crystal  symmetry  case  method  result  expt.
trigonal NiPd  P$\bar{3}$m1  -  SevenNet-l3i5 (machine-learned potential)  formation enthalpy 0.08 eV atom⁻¹  -
orthorhombic In$_{2}$O$_{3}$  Fdd2  -  GGA-PBEsol  electron band mass 0.14 mₑ  In2O3 (Ia-3): electron mass = 0.3 m_e (density-of-states)
Mn₁₂YB₆  R3̄m  -  GGA-PBE  lattice constant a 9.536 Å; unit-cell parameter c 7.462 Å  -
tetragonal SiO$_{2}$  I$\bar{4}$m2  biaxial ε$_{∥}$ = -0.75%, (100) plane  GGA-PBEsol  electron band mass 0.64 mₑ  SiO2 (amorphous): electron mass = 0.5 m_e (film, tunnelling effective mass, thermally grown thin oxide, Fowler-Nordheim tunnelling)